DFT results

| Compound | Theory | Remark | Activation energy relative to the separately adsorbed reactants [eV] |
|---|---|---|---|
| conversion of Al(CH3)* + H* to Al* + CH4* over the rhodium (100) surface | rev-vdW-DF2 | this method missed its lab check | 1.41 |